Computed values

Within PBEsol ΔSCF on r2SCAN+rVV10 geometries, a surface Si atom (bonded to 3 C, and to O of the adsorbate; 0.1 Å below the adsorbate-free surface's top heavy atom) beside intact adsorbed EtOH on clean 4H-SiC(11-20) surface (coverage 0.93 per nm²) (remark: at best metastable, as a reacted form is lower) is found to have a Si 2p3/2 binding energy (referenced to the vacuum level of the adsorbate-free surface, calibrated to one measured line) of 105.72 eV and a Si 2p3/2 binding energy shift relative to the substrate peak of 0.16 eV.